Crystal & Space group & System & Method & Remark & Result \\
\hline
orthorhombic YScInN$_3$ & Imm2 & - & vdW-DF-cx & doubtful & orientationally averaged effective hole mass (harmonic average) 0.610 m_e \\
cristobalite-type boron arsenate & - & (110) biaxial strain, ε = -1.2% & r2SCAN meta-GGA & - & elastic strain energy 1.758 meV per atom; mean biaxial stress (tension positive) -1.645 GPa \\
MgAg2SiSe4 & I-42m & +3% uniaxial strain along [001] & PET-MAD-S 1.6 (machine-learned potential) & - & elastic strain energy 2.640 meV per atom; uniaxial stress (tension positive) 1.156 GPa \\
tetragonal Fe$_2$CoPtNi$_2$ & P4mm & (110) biaxial strain, ε = -0.8% & r2SCAN+rVV10 & - & DOS near E$_F$ (about ±0.2 eV) 0.798 states/eV per atom; spin polarisation in the vicinity of the Fermi level -63.75 %; largest local spin magnetic moment μ$_{spin}$ 3.034 μ_B; elastic strain energy 0.908 meV per atom; mean biaxial stress (tension positive) -1.384 GPa \\
PdAuO2 & R-3m & - & HSE12 & - & cell volume per atom 14.2 A^3/atom \\
LaIr3Pt2 & P6/mmm & - & PBEsol+SOC & - & calculated bandgap 0.00 eV \\
tetragonal Ag$_2$Cu$_2$TiTe$_4$ & I$\bar{4}$2m & (001) biaxial strain, ε = -0.75% & r2SCAN meta-GGA & - & wavenumber of the lowest-lying optical phonon at the Brillouin zone centre (negative if imaginary) 44.62 1/cm \\
LiZrSe2 & P-3m1 & -1.5% uniaxial strain along [0001] & TM & - & DOS near E$_F$ (about ±0.2 eV) 0.395 states/eV per atom; Fermi velocity averaged over the Fermi surface 5.287 10⁵ m/s; elastic strain energy 1.392 meV per atom; uniaxial stress (tension positive) -1.325 GPa \\